Computed values

formula	symmetry	method	density of states within about 0.2 eV of the Fermi energy [states/eV per atom]
Nb2GeSe2	R-3m	r²SCAN+D3(BJ)	0.491
tetragonal Ge₂MoV₂	P4/mbm	LDA	0.945